Crystal & System & Method & Remark & Change in mean BE(O 1s) − mean BE(In 3d) vs. crystalline In$_2$O$_3$ [eV] & Shift in mean XPS binding energy difference (O 1s − Ga 2p), referenced to crystalline β-phase Ga$_2$O$_3$ [eV] & Change in mean BE(O 1s) − mean BE(Zn 2p) vs. crystalline ZnO [eV] \\
\hline
low-density amorphous InGaZnO$_4$ (5.24 g/cm³) & undefected host, quenched structure no. 1 & LAK ΔSCF on r2SCAN geometries & such values missed their lab check; a learned potential made the glass & 0.09 & -0.22 & -0.34 \\
amorphous InGaZnO_x (In/Ga/Zn molar ratio 2/1/2) & undefected host, quenched structure no. 4 & r2SCAN ΔSCF & such values missed their lab check; a learned potential made the glass & 0.03 & -0.43 & -0.49 \\